DFT results

tetragonal MnCoNiGa [I-4m2], (112) slab / RPBE / hydrogen adsorption energy calculated with the RPBE functional -0.52 eV / nitrogen adsorption energy calculated with the RPBE functional -0.30 eV / RPBE adsorption energy difference E_ads(H) − E_ads(N) -0.22 eV